| Formula | Space group | System | Functional | Remark | Formation energy from the elements [eV/atom] | experiment |
|---|---|---|---|---|---|---|
| Ti3CoPd2Ge3 | Amm2 | - | SevenNet-l3i5 (machine-learned potential) | - | -0.69 | - |
| pyrite-type PdSe2 | - | - | GGA-PBE | - | -0.26 | - |
| monoclinic Hf2SSe3 | C2/m | nanosheet, 1 monolayer | PBE+D3(BJ) | - | -1.31 | - |
| monoclinic Al2GaInO6 | Cm | - | LDA | doubtful: it includes the strain energy of another functional's geometry | -2.54 | - |
| In7P5As2 | R3m | - | GGA-PBE | - | -0.23 | - |
| BrC2IY2 | - | nanosheet | GGA-PBE | doubtful: it includes the strain energy of another functional's geometry | -1.08 | - |
| hexagonal AgAu | P-6m2 | - | GGA-PBE | - | -0.04 | Ag0.5Au0.5 (alloy, Fm-3m): formation enthalpy -0.95 kcal/mol (solid solution) |
| InNbSe2Te2 | P2/m | - | PBE+D3(BJ) | - | -0.37 | - |
| monoclinic Hf2SSe2Te | Pm | nanosheet, 1 monolayer | PBE+rVV10L | doubtful: it includes the strain energy of another functional's geometry | -1.21 | - |
| Cu2InAlO4 | C2/m | - | GGA-PBEsol | - | -1.60 | - |
| orthorhombic GaIn2N7Sc2Y2 | Imm2 | - | GGA-PBEsol | - | -1.01 | - |
| monoclinic CaCd2Mg2O6Zn | Cm | - | rSCAN | doubtful: it includes the strain energy of another functional's geometry | -2.13 | - |